1. NbV4Mn5(110) surface (space group P4/mmm), 6.1 Å thick layer: GGA-PBEsol (remark: doubtful) net magnetic moment 0.29 μB per atom
2. BaCoGa6 (space group P4/mmm), Zn_Ga (next to 5 Ga), x_Zn = 4.17%: HISS density of states within about 0.4 eV of the Fermi level 0.317 states/eV per atom
3. Cd2HgSTe2 (space group I-4m2), Sb_S, site fraction 1/5: LDA (remark: doubtful) net spin moment of the cell 0.171 μB, largest spin moment on one atom 0.082 μB
4. wolframite InNbO4, Ge_Nb, site fraction 1/4: HSE (remark: doubtful: it includes the strain energy of another functional's geometry) substitution energy 6.98 eV
5. Mg2Pd3As2 (space group C2/m), (010) surface, 9.2 Å film: LDA density of states within about 0.2 eV of the Fermi level 0.452 states/eV per atom
6. wurtzite GaN (space group P63mc), Na substituting for Ga, 1 in 18: LDA net spin moment of the cell 2 μB, largest spin moment on one atom 0.139 μB
7. Mg6GaSn (space group P4/mmm), Al_Sn, site fraction 1/8: LDA (remark: doubtful: it includes the strain energy of another functional's geometry) substitution energy 0.48 eV
8. CoCu4, (0001)-oriented film, around 10 Å thick, {111} surface in the parent cubic setting, substitutional Ru on the outermost Cu sites: MS-B86bl work function 5.51 eV
9. Y5Zn2Bi (space group I4/mcm), Li_Zn, site fraction 1/8: r²SCAN lattice constant a 8.162 Å, lattice constant c 12.95 Å, mean distance from the doped site to its 9 nearest neighbours 3.111 Å, change in volume per atom 0.443 %
10. Cs2PbZn2S4(010) surface (space group C2/m), 6.1 Å thick layer: PBEsol+D3(BJ) ionization potential 2.92 eV
11. YRhPtSi2 (space group Cmme), Lu_Y, site fraction 1/6: r²SCAN density of states within about 0.4 eV of the Fermi level 0.320 states/eV per atom
12. Cu3AsS4 (space group I-42m), Au_As, site fraction 1/4: GGA-PBEsol density of states within about 0.4 eV of the Fermi level 0.413 states/eV per atom
13. PbSnSSe(10-10) surface (space group R-3m), 3.6 Å thick layer: rSCAN calculated band gap 0.95 eV
14. A15 V3Sn: MS-PBEl density of states within about 0.4 eV of the Fermi level 1.276 states/eV per atom
15. ordered Cs1.5Na1.5As (space group R-3m): r²SCAN (remark: doubtful) hole mass (harmonic mean over directions) 1.751 m_e
16. HfTa5N6 (space group P-3m1): HSE density of states within about 0.4 eV of the Fermi level 0.232 states/eV per atom